Computed values

crystal	space group	case	theory	⁶⁹Ga quadrupole coupling constant [MHz]	net unpaired spin inside the atomic Voronoi polyhedron [electrons]
wurtzite GaN	P63mc	Ge on Ga's site next to Mn on Ga's site, charge +1, spin 2, about C1 symmetry, nucleus: Ga with 4 N at 1.94 to 1.97 Å, 3.18 Å from the atom with the most spin	r2SCAN on HSE06 geometries	8.22	0.012